Simulation summary

CsH6Rb5 (C2/m) by r²SCAN+rVV10 => formation energy -0.28 eV atom⁻¹
TiCrB3 (Cmcm) by r²SCAN => formation energy -0.79 eV atom⁻¹
BrSeTe3W (P-1) by r²SCAN+rVV10 => formation energy -0.26 eV atom⁻¹
C12H14Cu3I3N4S (P-1) by r²SCAN+rVV10 => formation energy -0.07 eV atom⁻¹
MgS8V4 (R-3m) by r²SCAN => formation energy -1.16 eV atom⁻¹
AgCl4HgNa (Imma) by r²SCAN+rVV10 => formation energy -1.14 eV atom⁻¹
Th(C2O4)2·2H2O (C2/c) by r²SCAN+rVV10 => formation energy -1.64 eV atom⁻¹
Li3Fe2(PO4)2F2 (P-1) by r²SCAN+U => formation energy -2.48 eV atom⁻¹
AuSr4Zn3 (Pmm2) by r²SCAN => formation energy -0.36 eV atom⁻¹
AuGaNi2 (P4/mmm) by r²SCAN => formation energy -0.19 eV atom⁻¹
Cu3Zn (Imm2) by r²SCAN => formation energy -0.06 eV atom⁻¹; vs measured: Cu3Zn (phase not stated): formation enthalpy = -30.1 kJ/mol (298 K)
Hf4InSn (Cmmm) by r²SCAN => formation energy -0.26 eV atom⁻¹
Ni5Sc4Sr (P4/mmm) by r²SCAN => formation energy -0.32 eV atom⁻¹
Co2CrMo (P4/mmm) by r²SCAN => formation energy 0.20 eV atom⁻¹
CeNbO4Cl (C2/m) by r²SCAN => formation energy -2.99 eV atom⁻¹
AuBiOS (P21) by r²SCAN => formation energy -0.63 eV atom⁻¹
In2SnSr8 (C2/m) by r²SCAN => formation energy -0.43 eV atom⁻¹
YHgPb2 (P4/mmm) by r²SCAN => formation energy -0.40 eV atom⁻¹
KHg2SeBr8 (P-1) by r²SCAN+rVV10 => formation energy -0.58 eV atom⁻¹
strontium gallium sulfide (SrGa2S4) (I422) by r²SCAN => formation energy -1.34 eV atom⁻¹
V3O5F (P21) by r²SCAN+U => formation energy -2.60 eV atom⁻¹
ordered Rb0.5K0.5MnBr3 (C2/c) by r²SCAN+U+rVV10 => formation energy -1.50 eV atom⁻¹
Co3DyP2 (Pmmn) by r²SCAN => formation energy -0.90 eV atom⁻¹
C16H10BrNO3 (P-1) by r²SCAN+rVV10 => formation energy -0.15 eV atom⁻¹
C12H10Cl2N2 (P-1) by r²SCAN+rVV10 => formation energy -0.06 eV atom⁻¹
monoclinic Na4P4O12·4H2O by r²SCAN => formation energy -1.89 eV atom⁻¹; vs measured: formation enthalpy = -1536.8 kJ/mol for NaH2PO4 (298 K)
D022 VNi3 (I4/mmm) by r²SCAN => formation energy -0.22 eV atom⁻¹
O9P3Zn (Cc) by r²SCAN => formation energy -2.01 eV atom⁻¹
Pd6VY (P4/mmm) by r²SCAN => formation energy -0.57 eV atom⁻¹
cesium monoantimonide (CsSb) (P212121) by r²SCAN+rVV10 => formation energy -0.62 eV atom⁻¹
In2Pd6Sr3 (Im-3m) by r²SCAN => formation energy -0.67 eV atom⁻¹
CoCr2Se4 (Fd-3m) by r²SCAN => formation energy -0.71 eV atom⁻¹